Computed values

optB88-vdW//rev-vdW-DF2 run on CCHC on the (111) surface of rhodium precovered with 2.0 CN species per nm², 1.01 nm² cell (remark: the same calculation in rev-vdW-DF2 missed its lab check on clean surfaces) finished: formation energy referenced to gas-phase CH4 and H2 = 4.07 eV, coverage-induced change in adsorption energy from the clean surface (positive if weaker) = 0.06 eV
r2SCAN run on oxygen vacancy near the a-HfO2/a-In2O3 interface, 1.0 Å into the amorphous HfO2 from interface 1, total charge +2, reaction: among the atoms of H in the O vacancy + H on a nearby anion, a step that breaks In-H, Hf-H and O-H and forms In-H, Hf-H and O-H (remark: one path at one site in one model; a more direct path may be much lower; only H's modes are counted; not checked against measurements) finished: zero-point energy correction to the forward activation energy, with hydrogen = -0.065 eV, zero-point vibrational energy (ZPVE) correction to the forward barrier height, deuterium case = -0.046 eV, zero-point vibrational energy correction to the reverse activation barrier, ordinary hydrogen (¹H) = -0.064 eV, ZPVE correction to the reverse reaction barrier with D = -0.046 eV, reaction-energy shift from zero-point motion for ¹H = 0.000 eV, zero-point energy contribution to ΔE of reaction, with deuterium = 0.000 eV
r²SCAN+rVV10//rev-vdW-DF2 run on H-transfer step from adsorbed CHC(C)O to the Ru(10-15) surface, CHC(C)O* → CC(C)O* + H* (remark: the same calculation in rev-vdW-DF2 missed its lab check) finished: barrier height from the adsorbed reactant to the transition state = 0.71 eV
r²SCAN-D4//ωB97X-D3(BJ) run on gas-phase dissociative ionization e⁻ + AlEtCl → AlEt + Cl⁺ + 2 e⁻ (remark: not checked against measurements) finished: thermochemical threshold Eth(0 K) = 17.03 eV